Simulation summary

[vdW-DF-cx] Ag5Zn2 (P-1, triclinic): calculated energy gap = 0.0 eV
[rev-vdW-DF2] BaGe2 (P6/mmm, hexagonal), on the lattice of BaSi2: D(E) averaged from about 0.2 eV below to about 0.2 eV above EF = 0.552 states/eV per atom, average Fermi velocity = 5.512 10⁵ m/s